Calculated properties

We ran rMS-RPBEl on the point defect Nb_Hf (site 2 of 3) in Hf6C5 [R-3m] (on 1 of 18 sublattice sites) (remark: doubtful: it includes the strain energy of another functional's geometry) and found that its substitutional energy is 0.7 eV.

When the point defect Si_Ge in Ni2BaGe [P63/mmc] (on 1 of 8 sublattice sites) is calculated with r²SCAN+SOC (remark: doubtful: it includes the strain energy of another functional's geometry), the substitutional energy is -0.3 eV.

We ran OFR2 on the point defect Hf_Nb in A15 SnNb3 (on 1 of 24 sublattice sites) (remark: doubtful: it includes the strain energy of another functional's geometry) and found that its substitutional energy is 0.0 eV.

When the point defect Gd_Ba in W2Ba3O9 [R-3c] (on 1 of 6 sublattice sites) is calculated with DFT-PBEsol, the substitutional energy is 1.2 eV.

When the point defect Gd_Nb in CuAu-type IrNb (on 1 of 16 sublattice sites) is calculated with DFT-r2SCAN, the substitutional energy is 1.1 eV.

When the point defect Zr_La in AlY2LaC [P2/m] (on 1 of 6 sublattice sites) is calculated with mBEEF (remark: doubtful: it includes the strain energy of another functional's geometry), the substitutional energy is -0.5 eV.

When the point defect Cu_Zn in Zn2La3Sr [P4/mmm] (on 1 of 8 sublattice sites) is calculated with DFT-PBEsol, the substitutional energy is 0.5 eV.

We ran mBEEF on the point defect Sc_Ta in 2H-TaSe2 (on 1 of 8 sublattice sites) (remark: doubtful: it includes the strain energy of another functional's geometry) and found that its substitutional energy is -1.3 eV.